DFT results

A 2D form of Mo1 S4 W1 was studied in hybrid DFT (HSE06), where its VBM depth below vacuum equals 6.28 eV. Pb2HfTaO6 [P4/mmm] was studied in MACE-MPA-0 (machine-learned potential), where its ΔHf equals -2.47 eV/atom.